Computed values

Formula & Space group & Method & Energy of mixing from CaCuAs and CaCuSb in the P4/nmm structure [meV/atom] \\
\hline
Ca$_{4}$Cu$_{4}$SbAs$_{3}$ & #107 & HSE06 & 13.66 \\